Calculated properties

an O vacancy near the interface of amorphous La2O3 on amorphous SiO2, 0.5 Å into the amorphous La2O3 from interface 1
functional: HSE06
remark: one site in one model; this method missed its lab check
thermodynamic transition level ε(+1/0) relative to the valence band maximum of amorphous La2O3: 2.14 eV

zircon-type ZrSiO4, fluorine replacing oxygen neighboring interstitial hydrogen (F_O–H_i), charge +1, spin 1/2, about C1 symmetry, nucleus: O with 1 Si at 1.62 Å and 2 Zr at 2.13 to 2.27 Å, 2.27 Å from the atom with the most spin
functional: PBEsol on HSE06 geometries
remark: this charge is never the stable one
isotropic part of the ¹⁷O hyperfine tensor: 1.83 MHz
axial component of the ¹⁷O hyperfine tensor, (A∥ − A_iso)/2: -0.92 MHz
¹⁷O nuclear quadrupole coupling e²Qq/h: -2.50 MHz
net spin within the atom's Voronoi cell: 0.014 electrons